DFT results

Within r²SCAN, Sc2InC in R-3m is found to have a quadrupole coupling size (In) of 586 MHz, a highest NQR line (In) of 97.6 MHz, a field gradient Vzz (C) of 0.47 ×10²¹ V/m² and a field gradient's asymmetry (C) of 0.00.

Ag4In5Ga in C2/m was studied in r²SCAN, where its width of hyperbolic range equals 0.00 eV and its mean interband ε2 from 800 to 2500 nm equals 75.

Ba8Ge2Si in No. 12 was studied in r²SCAN, where its bulk over shear modulus equals 1.74, its longitudinal sound speed equals 2.57 km/s, its transverse sound speed equals 1.47 km/s, its mean sound speed equals 1.63 km/s, its Debye temperature equals 139 K and its minimum lattice thermal conductivity equals 0.25 W/(m K).

LaLiKTe4 in No. 129 was studied in r2SCAN+rVV10, where its colour CIELAB (L*) equals 61, its colour CIELAB (a*) equals 27, its colour CIELAB (b*) equals 15 and its colour CIELAB (C*) equals 31.